Simulation summary

Calculations on MoO2Cl2 adsorbed on a full inhibitor layer of butylphosphonic acid (bound by BuPO3H2 → PC4H10O3* + ½ H2; 5.9 per nm²), less one molecule per cell, on clean (110) facet of Mo (1.54 nm² surface unit cell) with r²SCAN+rVV10 (remark: the adsorbed precursor has a lower state, perhaps behind a barrier; the adsorbed precursor is ionized, so this holds only at about one per cell; the reference layer relaxed to a lower form) yield a smallest separation between an Mo atom of the molecule and an H atom of an inhibitor of 3.08 angstrom, a height of the precursor Mo atom above the topmost heavy atom of the undisturbed layer of 0.9 angstrom and a Bader charge of the adsorbate of -0.60 e.
Calculations on MoO2Cl2 adsorbed on a full inhibitor layer of butanethiol (bound by BuSH → C4H9* + S* + ½ H2; 2.7 per nm²) on clean (110) facet of W (1.48 nm² surface unit cell) with r²SCAN+rVV10 (remark: the adsorbed precursor is ionized, so this holds only at about one per cell) yield a smallest separation between an Mo atom of the molecule and an H atom of an inhibitor of 3.09 angstrom, a height of the precursor Mo atom above the topmost heavy atom of the undisturbed layer of 0.4 angstrom and a Bader charge of the adsorbate of -0.54 e.
Calculations on MoO2Cl2 adsorbed on a full inhibitor layer of acetylacetone (enol) (bound by Hacac + OH* → C5H7O2* + H2O; 3.6 per nm²) on amorphous Al2O3 with 7.2 OH/nm² (1.11 nm² surface unit cell) with r²SCAN+rVV10 (remark: one patch of a glass that a learned potential made; the slab has a lower form) yield a smallest separation between an Mo atom of the molecule and an H atom of an inhibitor of 3.18 angstrom, a height of the precursor Mo atom above the topmost heavy atom of the undisturbed layer of 1.3 angstrom and a Bader charge of the adsorbate of -0.10 e.
With r²SCAN+rVV10, we obtain for MoOCl4 adsorbed on a full inhibitor layer of aniline (bound by aniline → C6H6N* + ½ H2; 4.5 per nm²) on pristine TiN(100) (1.78 nm² surface unit cell) (remark: its electronic state is in doubt; the adsorbed precursor is ionized, so this holds only at about one per cell) a smallest separation between an Mo atom of the molecule and an H atom of an inhibitor of 3.09 angstrom, a height of the precursor Mo atom above the topmost heavy atom of the undisturbed layer of 2.5 angstrom and a Bader charge of the adsorbate of -0.75 e.
Calculations on MoO2Cl2 adsorbed on a full inhibitor layer of trimethoxy(propyl)silane (bound by Si(nPr)(OMe)3 + H* → SiC5H13O2* + CH4O; 2.5 per nm²) on amorphous HfO2 with 6.7 OH/nm² (1.19 nm² surface unit cell) with r²SCAN+rVV10 (remark: one patch of a glass that a learned potential made) yield a smallest separation between an Mo atom of the molecule and an H atom of an inhibitor of 2.92 angstrom, a height of the precursor Mo atom above the topmost heavy atom of the undisturbed layer of 0.9 angstrom and a Bader charge of the adsorbate of -0.02 e.
With r²SCAN+rVV10, we obtain for MoCl5 adsorbed on a full inhibitor layer of butylphosphonic acid (bound by BuPO3H2 + OH* → PC4H10O3* + H2O; 4.5 per nm²), less one molecule per cell, on hydroxylated monoclinic ZrO2(-111), with 4.5 bridging OH per nm² (1.33 nm² cell) (remark: the reference layer relaxed to a lower form) a smallest separation between an Mo atom of the molecule and an H atom of an inhibitor of 2.92 angstrom, a height of the precursor Mo atom above the topmost heavy atom of the undisturbed layer of -0.2 angstrom and a Bader charge of the adsorbate of -0.01 e.
With r²SCAN+rVV10, we obtain for MoCl5 adsorbed on a full inhibitor layer of acetic acid (bound by AcOH → C2H3O2* + ½ H2; 6.7 per nm²) on clean (111) facet of Cu (1.48 nm² surface unit cell) (remark: the adsorbed precursor is ionized, so this holds only at about one per cell) a smallest separation between an Mo atom of the molecule and an H atom of an inhibitor of 3.07 angstrom, a height of the precursor Mo atom above the topmost heavy atom of the undisturbed layer of 3.3 angstrom and a Bader charge of the adsorbate of -0.64 e.
Calculations on MoO2Cl2 adsorbed on a full inhibitor layer of pivalic acid (bound by tBuCOOH + NH2* → C5H9O2* + NH3; 3.4 per nm²) on amorphous Si3N4 film surface with NH2 and NH site densities of 4.3 and 4.3 nm⁻², respectively (1.16 nm² surface unit cell) with r²SCAN+rVV10 (remark: one patch of a glass that a learned potential made; the slab has a lower form) yield a smallest separation between an Mo atom of the molecule and an H atom of an inhibitor of 3.25 angstrom, a height of the precursor Mo atom above the topmost heavy atom of the undisturbed layer of 1.9 angstrom and a Bader charge of the adsorbate of -0.01 e.